bare Cu(111) versus methylated amorphous SiO₂ (a model of SiOCH), with 2.8 Si-CH₃ and 1.4 OH per nm², initial uptake of bis(ethylcyclopentadienyl)ruthenium after the inhibitor hexamethyldisilazane (100 Pa; a full layer wherever it stays), precursor gas at 10 Pa by transition-state theory on r²SCAN+rVV10 (no better than guessing on published processes) (remark: this method missed its lab check on sticking probabilities; first steps on ideal surfaces, not a film's selectivity; one patch of a glass that a learned potential made; the slab may have a lower form; this approach missed its lab check on selectivity; uptake on Cu(111) may be too high) -> log10 of the uptake rate ratio of Cu(111) to SiOCH at 250 °C 21.1, log10 of the uptake rate ratio of Cu(111) to SiOCH at 350 °C 17.1